Calculated properties

1. Fe5Co(010) surface in Cmmm, 8.0 Å thick: DFT (r2SCAN) work function 4.9 eV